Calculated properties

crystal; space group; theory; remark; magnetic moment [μB/atom]
Sb10Se3; R-3m; r2SCAN+rVV10; -; 0.00
La8Ge5Te; I-4; r²SCAN; the magnetic order is undecided; 0.11
VRh2; Cmcm; r²SCAN; -; 0.17
TaCo4Ga3; I4/mmm; r²SCAN; -; 0.34
Hf2C; P42/mnm; r²SCAN; -; 0.00
La3BiO6; R-3; r²SCAN; -; 0.00
Sc3Hf5N8; R-3m; r²SCAN; -; 0.00
LiNpSb2; P4/nmm; r²SCAN; -; 0.00
Cs2GeO2Se; P-1; r2SCAN+rVV10; -; 0.00
La3GaSe2; Immm; r2SCAN+rVV10; -; 0.00
PrRh2Ge2; I4/mmm; r²SCAN; 4f moments left out; 0.00
BiSc4Te3; P-3m1; r2SCAN+rVV10; -; 0.00
cesium fluorosulfate (CsSO3F); P21/c; r2SCAN+rVV10; -; 0.00
L21 Ni2HfGa; -; r²SCAN; -; 0.00
ZnBe3Te4; I-42m; r²SCAN; -; 0.00
YNi4P3; P4/mmm; r²SCAN; -; 0.00
Cd2TeSe; P-4m2; r2SCAN+rVV10; -; 0.00
TaV2C; Cmcm; r²SCAN; -; 0.00
yttrium fluoride (YF3); P-3c1; r²SCAN; -; 0.00
Fe7GaAl4; Cm; r²SCAN; the magnetic order is undecided; 0.00
chalcopyrite magnesium silicon arsenide; I-42d; r2SCAN+rVV10; -; 0.00
InGaN2; I-42d; r²SCAN; -; 0.00
Zr2TaTe6; C2/m; r²SCAN; -; 0.00
ScTiSb; P4/nmm; r²SCAN; -; 0.00
rock-salt lead telluride; Fm-3m; r2SCAN+rVV10; -; 0.00
FeB-type HfB; Pnma; r2SCAN+rVV10; -; 0.00
TaNbO4; C2/m; r²SCAN; -; 0.00
FeCoB2; P21/m; r²SCAN; -; 0.00
Sc2Sn; Pnma; r²SCAN; the magnetic order is undecided; 0.04
CaLa5Se8; I-4; r²SCAN; -; 0.00
LuNiBC; P4/nmm; r2SCAN+rVV10; -; 0.00
ZrTa3C4; Pm-3m; r²SCAN; -; 0.00